[r2SCAN+rVV10] Cl/α-cristobalite SiO2(101) at a coverage of 4.9 nm⁻², etch step (*O)3SiCl + HF(g) + H2O(g) → (*O)2SiClF + *OH + H2O(g) (HF breaking the Si-O back bond, with H2O as the proton's relay), in-plane cell area of 1.63 nm² (remark: not checked against measurements; a better way to the gas may need less; the product is barely a minimum): energy required to desorb the volatile reaction product = 0.39 eV